CaMg3Cu2 (space group P6/mmm) / r2SCAN / L* (CIELAB colour) 91 / redness (a*) -3 / CIELAB b* (+ yellow, − blue) 5 / C*$_{ab}$ 6
RbSm$_2$CuSe$_4$ (rubidium samarium copper selenide) (space group Cmcm, orthorhombic) / r²SCAN+rVV10 / energy spacing of the two uppermost valence bands 0.04 eV
Rb2TcBr5F (space group I4mm) / r²SCAN+rVV10 / site-averaged Tc spin moment (incl. induced contributions) 3 μ_B
TlCaZnBr$_5$ (thallium calcium zinc bromide) (space group C2/c, monoclinic) / r²SCAN+rVV10 / heat of formation -1.46 eV atom⁻¹
CaHf$_2$N$_3$ (calcium hafnium nitride) (space group Immm, orthorhombic) / r2SCAN / abs. cross section per particle volume (small sphere in water, 400–700 nm) 12 μm²/μm³ / abs. cross section per particle volume (small sphere in water, 700–1350 nm) 12 μm²/μm³
intermetallic CrAu$_4$Zn$_3$ (space group R$\bar{3}$m, rhombohedral) / r2SCAN / n(Cr 3d) per atom summed over filled states 5.1 / DOS-weighted average of E − E$_F$ over occupied Cr 3d states -1.79 eV / n(Au 5d) per atom summed over filled states 9.8 / DOS-weighted average of E − E$_F$ over occupied Au 5d states -5.09 eV / n(Zn 3d) per atom summed over filled states 10 / DOS-weighted average of E − E$_F$ over occupied Zn 3d states -7.85 eV
Ta$_6$S (tantalum sulfide) (space group P$\bar{1}$, triclinic) / r2SCAN / mean Bader effective charge Q$_B$ of Ta 0.27 e / mean Bader effective charge Q$_B$ of S -1.65 e
intermetallic Zr$_2$Fe$_2$In (space group Cmmm, orthorhombic) / r2SCAN / elastic stiffness C44 69.6 GPa / elastic stiffness C55 63.9 GPa / elastic stiffness C66 79.6 GPa